Calculated properties

- triclinic Dy₂Zn(SO₄)₂(TeO₃)₂ (space group P1̄): r2SCAN shifted to the HSE06 gap refractive index at 30° from [001] at a wavelength of 589 nm 1.78, refractive index at 589 nm in a direction 53° from the b axis 1.85, refractive index at 589 nm in a direction 20° from the a axis 1.87
- monoclinic Cu₂PdF₆ (space group C2/c): r2SCAN meta-GGA 46 component of the elastic stiffness tensor in Voigt notation 2.9 GPa
- cubic V₆CoAl (space group Pm3̄): r2SCAN meta-GGA electric field gradient Vzz at V 3.47 ×10²¹ V/m², η of the EFG at V 0.46, magnitude of e²qQ/h at the V site 4.36 MHz, maximum vanadium nuclear quadrupole resonance (NQR) frequency 0.915 MHz, electric field gradient Vzz at Co 0.00 ×10²¹ V/m², electric field gradient Vzz at Al 0.00 ×10²¹ V/m²
- C18H16N6 (space group P21/c): r2SCAN+rVV10 shortest C–H bond length 1.08 Å, shortest C–N bond length 1.33 Å, shortest C–C bond length 1.37 Å
- monoclinic La₂ZnVO₆ (space group P2₁/c): r2SCAN+U mean atomic spin moment of vanadium including its induced spin density 1 Bohr magnetons
- monoclinic Pb₂NbO₂(SeO₃)₂Br (space group P2₁): r2SCAN meta-GGA hull distance 0.0 meV per atom, energy of cohesion 4.48 eV per atom, ρ_calc 6.08 g/cc, formation energy with SOC -1.488 eV per atom
- monoclinic VFeP (space group P2₁/m): r2SCAN meta-GGA average Bader volume per V atom 9.4 Å³, average Bader volume per Fe atom 10.3 Å³, average Bader volume per P atom 14.7 Å³
- tetragonal Sc₅TiZn₄ (space group P4/mmm): r2SCAN meta-GGA shortest Sc–Zn bond length 2.87 Å, shortest Sc–Ti bond length 3.06 Å